First-principles data

Compound  Symmetry  Functional  Remark  Result
Ta2Nb2CN3  Pmm2, #25  PET-OMat-S (machine-learned potential)  -  GH 199.9 GPa; Hill-averaged Young's modulus 494.6 GPa; Poisson's ratio (Voigt–Reuss–Hill average) 0.237; vL (polycrystal) 7.200 km/s; vt (polycrystal) 4.229 km/s; θD^el 624.3 K
Ba2AsI  R-3m  DFT (PBEsol)  -  GH 14.60 GPa; Hill-averaged Young's modulus 37.07 GPa; elastic tensor component C11 49.32 GPa; elastic tensor component C12 15.67 GPa; elastic tensor component C13 18.77 GPa
LuAuSi  P63mc, #186  MACE-MPA-0 (machine-learned potential)  -  GH 50.30 GPa; Hill-averaged Young's modulus 128.6 GPa; elastic tensor component C11 173.5 GPa; elastic tensor component C12 88.65 GPa; elastic tensor component C13 66.20 GPa; elastic tensor component C33 112.2 GPa
Ba8Zn3Cd  C2/m, #12  PET-MAD-S 1.6 (machine-learned potential)  -  GH 9.54 GPa; Hill-averaged Young's modulus 23.59 GPa; frequency of the highest optical mode at Γ in the computed cell 99.69 cm⁻¹; alloy formation enthalpy from the I4/mmm parent compounds Ba2Zn and Ba2Cd 4.126 meV per atom; Poisson's ratio (Voigt–Reuss–Hill average) 0.236; vL (polycrystal) 2.496 km/s
CaCdLaAg  P4mm, #99  PET-OMat-S (machine-learned potential)  -  GH 17.64 GPa; Hill-averaged Young's modulus 45.60 GPa; elastic tensor component C11 50.70 GPa; elastic tensor component C12 28.69 GPa; elastic tensor component C13 28.63 GPa; elastic tensor component C33 56.22 GPa
Lu2S2Te  Immm, #71  PET-OMAD-S (machine-learned potential)  -  GH 20.93 GPa; Hill-averaged Young's modulus 54.06 GPa; Poisson's ratio (Voigt–Reuss–Hill average) 0.291; vL (polycrystal) 3.304 km/s; vt (polycrystal) 1.792 km/s; θD^el 197.0 K
Ga3PAsSb  Cm, #8  SevenNet-0 (machine-learned potential)  -  GH 21.55 GPa; Hill-averaged Young's modulus 56.84 GPa; Poisson's ratio (Voigt–Reuss–Hill average) 0.319; estimated Vickers hardness (empirical correlation) 3.254 GPa; vL (polycrystal) 4.044 km/s; vt (polycrystal) 2.086 km/s
La2FeMo3C4  C222, #21  MACE-MPA-0 (machine-learned potential)  doubtful: the cell is unstable against strain in DFT  GH 21.32 GPa; Hill-averaged Young's modulus 60.43 GPa; Poisson's ratio (Voigt–Reuss–Hill average) 0.417; vL (polycrystal) 4.484 km/s; vt (polycrystal) 1.689 km/s; θD^el 232.0 K
CaMgIn4O8  Pm, #6  SevenNet-0+D3(BJ) (machine-learned potential)  doubtful: it relaxed to a cell whose proportions differ from the given one's by over 8%  GH 36.65 GPa; Hill-averaged Young's modulus 97.96 GPa; frequency of the highest optical mode at Γ in the computed cell 625.3 cm⁻¹; Poisson's ratio (Voigt–Reuss–Hill average) 0.337; vL (polycrystal) 5.161 km/s; vt (polycrystal) 2.562 km/s
MgSc3Co2  P4/mmm, #123  HSE06 hybrid DFT  -  GH 52.87 GPa; Hill-averaged Young's modulus 125.8 GPa; elastic tensor component C11 149.4 GPa; elastic tensor component C12 30.10 GPa; elastic tensor component C13 40.50 GPa; elastic tensor component C33 96.54 GPa
TiZnBi  I4/mmm, #139  PET-OMat-S (machine-learned potential)  -  GH 22.09 GPa; Hill-averaged Young's modulus 59.04 GPa; elastic tensor component C11 97.05 GPa; elastic tensor component C12 50.61 GPa; elastic tensor component C13 39.96 GPa; elastic tensor component C33 88.00 GPa
Cd5MgSe3Te3  P3m1, #156  DFT (PBEsol)  -  GH 13.64 GPa; Hill-averaged Young's modulus 37.14 GPa; elastic tensor component C11 63.65 GPa; elastic tensor component C12 37.17 GPa; elastic tensor component C13 31.69 GPa
CsScS2  P-3m1, #164  DFT-LDA  -  GH 31.93 GPa; Hill-averaged Young's modulus 81.26 GPa; elastic tensor component C11 98.86 GPa; elastic tensor component C12 34.85 GPa; elastic tensor component C13 33.09 GPa
Pd5AuIn2  I4/mmm, #139  DFT (PBEsol)  -  GH 53.41 GPa; Hill-averaged Young's modulus 145.0 GPa; elastic tensor component C11 245.0 GPa; elastic tensor component C12 108.5 GPa; elastic tensor component C13 153.2 GPa; elastic tensor component C33 207.3 GPa
CuAl2Se3Br  Cm  SevenNet-0 (machine-learned potential)  -  GH 17.52 GPa; Hill-averaged Young's modulus 44.84 GPa; Poisson's ratio (Voigt–Reuss–Hill average) 0.279; vL (polycrystal) 3.741 km/s; vt (polycrystal) 2.070 km/s; θD^el 234.2 K
Ga7AsSb6  R3m, #160  PET-MAD-S 1.6 (machine-learned potential)  -  GH 30.81 GPa; Hill-averaged Young's modulus 76.98 GPa; elastic tensor component C11 97.04 GPa; elastic tensor component C12 30.81 GPa; elastic tensor component C13 24.63 GPa; elastic tensor component C33 106.3 GPa
KCa2InI6  R3, #146  PET-MAD-S 1.6 (machine-learned potential)  -  GH 5.87 GPa; Hill-averaged Young's modulus 15.73 GPa; elastic tensor component C11 25.19 GPa; elastic tensor component C12 15.14 GPa; elastic tensor component C13 12.67 GPa; elastic tensor component C33 18.59 GPa
Hf2PtAu  Cmmm, #65  MACE-MPA-0 (machine-learned potential)  -  GH 25.58 GPa; Hill-averaged Young's modulus 72.63 GPa; Poisson's ratio (Voigt–Reuss–Hill average) 0.420; vL (polycrystal) 3.367 km/s; vt (polycrystal) 1.252 km/s; θD^el 158.4 K
Ba2TiTaO6  P4/mmm, #123  PET-OMAD-S (machine-learned potential)  -  GH 107.0 GPa; Hill-averaged Young's modulus 266.2 GPa; elastic tensor component C11 342.3 GPa; elastic tensor component C12 94.87 GPa; elastic tensor component C13 94.16 GPa; elastic tensor component C33 310.0 GPa
In2GaNAs2  I-4m2, #119  DFT (PBEsol)  -  GH 33.99 GPa; Hill-averaged Young's modulus 89.06 GPa; elastic tensor component C11 131.8 GPa; elastic tensor component C12 44.38 GPa; elastic tensor component C13 62.31 GPa; elastic tensor component C33 102.5 GPa
CdLa3O  Pm-3m, #221  SG4  -  GH 38.12 GPa; Hill-averaged Young's modulus 96.37 GPa; elastic tensor component C11 127.7 GPa; elastic tensor component C12 38.21 GPa; elastic tensor component C44 34.25 GPa; Poisson's ratio (Voigt–Reuss–Hill average) 0.264
NiGeO3  R-3, #148  DFT (PBEsol)  -  GH 95.95 GPa; Hill-averaged Young's modulus 249.8 GPa; elastic tensor component C11 371.6 GPa; elastic tensor component C12 162.1 GPa; elastic tensor component C13 133.2 GPa; elastic tensor component C33 302.8 GPa
YIn2AlN4  I-4  DFT (PBEsol)  -  GH 48.93 GPa; Hill-averaged Young's modulus 131.7 GPa; elastic tensor component C11 179.1 GPa; elastic tensor component C12 122.0 GPa; elastic tensor component C13 124.3 GPa
RbSnH  Ama2, #40  PET-OMAD-S (machine-learned potential)  -  GH 7.93 GPa; Hill-averaged Young's modulus 19.85 GPa; Poisson's ratio (Voigt–Reuss–Hill average) 0.252; vL (polycrystal) 2.483 km/s; vt (polycrystal) 1.431 km/s; θD^el 153.4 K